DFT results

Task: estimate the r2SCAN result for PdSrBaO4 (I4mm, No. 107).
Answer: wavelength at the reflectance minimum 540 nm and reflectance at the local minimum of the reflection spectrum 13 %

Q: What does r2SCAN give for ZnPdBa (P2_13, No. 198)?
A: The wavelength at the reflectance minimum is 400 nm and the reflectance at the local minimum of the reflection spectrum is 41 %.

Task: estimate the r2SCAN result for AgPtSc2 (Fm-3m, No. 225).
Answer: wavelength at the reflectance minimum 470 nm and reflectance at the local minimum of the reflection spectrum 22 %

Task: estimate the r2SCAN result for orthorhombic RuB2.
Answer: wavelength at the reflectance minimum 410 nm and reflectance at the local minimum of the reflection spectrum 34 %

Q: What does r2SCAN give for Ga2PdMg (Cmcm, No. 63)?
A: The wavelength at the reflectance minimum is 520 nm and the reflectance at the local minimum of the reflection spectrum is 55 %.

Task: estimate the r2SCAN result for SnPdAs (F-43m, No. 216).
Answer: wavelength at the reflectance minimum 510 nm and reflectance at the local minimum of the reflection spectrum 53 %

Q: What does r2SCAN give for RhHf (Immm, No. 71)?
A: The wavelength at the reflectance minimum is 420 nm and the reflectance at the local minimum of the reflection spectrum is 39 %.

Q: What does r2SCAN give for MgHf2In3 (Cmmm)?
A: The wavelength at the reflectance minimum is 610 nm and the reflectance at the local minimum of the reflection spectrum is 52 %.

Task: estimate the r2SCAN result for ScZr4S8 (R-3m).
Answer: wavelength at the reflectance minimum 650 nm and reflectance at the local minimum of the reflection spectrum 16 %

Task: estimate the r2SCAN result for VNbTi2 (F-43m, No. 216).
Answer: wavelength at the reflectance minimum 560 nm and reflectance at the local minimum of the reflection spectrum 47 %

Q: What does r2SCAN give for Al3AuNi2Zr3 (P-62m, No. 189)?
A: The wavelength at the reflectance minimum is 620 nm and the reflectance at the local minimum of the reflection spectrum is 54 %.

Task: estimate the r2SCAN+rVV10 result for LaSiBi (Cmcm, No. 63).
Answer: wavelength at the reflectance minimum 560 nm and reflectance at the local minimum of the reflection spectrum 44 %

Task: estimate the r2SCAN result for AgNi2Hf2 (P4/mbm, No. 127).
Answer: wavelength at the reflectance minimum 430 nm and reflectance at the local minimum of the reflection spectrum 45 %

Task: estimate the r2SCAN result for SnAgPtPd (F-43m, No. 216).
Answer: wavelength at the reflectance minimum 430 nm and reflectance at the local minimum of the reflection spectrum 26 %

Task: estimate the r2SCAN result for Ni2SnTe (P-6m2).
Answer: wavelength at the reflectance minimum 490 nm and reflectance at the local minimum of the reflection spectrum 43 %

Q: What does r2SCAN give for HfPdAuZn (F-43m)?
A: The wavelength at the reflectance minimum is 520 nm and the reflectance at the local minimum of the reflection spectrum is 29 %.